GaF₃(011̄2) (5-fold-coordinated site), reaction Ga(en)* + 3 F* → Ga vacancy + GaF3(en)(g) (en = ethylenediamine) at a top Ga atom (originally bonded to 5 F), surface area of 2.01 nm² per cell by HSE06-D3(BJ)//r2SCAN+rVV10 (remark: not checked against measurements) → desorption energy of the volatile etch product 5.42 eV
β-ZrF₄ (100) surface, reaction Zr(OH)4* → Zr vacancy + Zr(OH)4(g) at a top Zr atom (originally bonded to 6 F), surface area of 1.54 nm² per cell by HSE06-D3(BJ)//r2SCAN+rVV10 (remark: not checked against measurements) → desorption energy of the volatile etch product 4.00 eV
six-coordinate site of α-AlF₃(011̄2), reaction Al(tfac)2* + F* → Al vacancy + AlF(tfac)2(g) (tfac = trifluoroacetylacetonate) at a top Al atom (originally bonded to 6 F), surface area of 1.92 nm² per cell by r2SCAN+rVV10 (remark: not checked against measurements; a state may be metastable) → desorption energy of the volatile etch product 6.15 eV
fluorinated monoclinic ZrO2(-111), with 18.0 F per nm², reaction Zr(SCH3)3* + F* → Zr vacancy + ZrF(SCH3)3(g) at a top Zr atom (originally bonded to 6 F; already out on the surface, 6.4 Å from its lattice site), in a rebuilt form of the surface, 1.33 nm² cell by RPBE//r2SCAN+rVV10 (remark: not checked against measurements; a state may be metastable; includes a rearrangement of the surface; the surface has many rebuilt forms, and lower ones may exist; the surface is metastable, as it has a lower form) → desorption energy of the volatile etch product 0.43 eV